Compound & Case & Method & Remark & Result \\
\hline
amorphous InGaZnO4 with 6.9 OH groups/nm² & O atom (in C2H6AlO; bonded to H and Al; accepting an H bond from O) of the adsorbed product of the step O-AlEt2* + H2O → O-AlEt(OH)* + C2H6 (earlier: AlEt3 monomer binds at O-H and loses Et as C2H6), coverage = 0.86/nm2 & r2SCAN ΔSCF on r2SCAN+rVV10 geometries & its lab check passed, but had no case like this; one small patch, and a learned potential made the glass; the surface is metastable, as it has a lower form; the product may have lower forms & core-level O 1s binding energy (from the vacuum level of the adsorbate-free surface, calibrated to one measured line) 535.66 eV; core-level O 1s binding-energy shift (relative to the substrate's own line) 1.11 eV; initial-state part of the O 1s shift (relative to the substrate's own line) -0.71 eV; final-state (screening) part of the O 1s shift (relative to the substrate's own line) 1.82 eV \\
hydroxylated monoclinic HfO2(-111) surface (2.3 terminal OH/nm², 2.3 bridging OH/nm²) & surface O atom (bonded to 2 Hf, and to W of the adsorbate; 0.6 Å below the adsorbate-free surface's top heavy atom) beside intact adsorbed WCl6, coverage = 0.76/nm2 & PBEsol ΔSCF on r2SCAN+rVV10 geometries & its lab check passed, but had no case like this; at best metastable, as a reacted form is lower; a bond of the surface opens & core-level O 1s binding energy (from the vacuum level of the adsorbate-free surface, calibrated to one measured line) 536.55 eV; core-level O 1s binding-energy shift (relative to the substrate's own line) 1.21 eV \\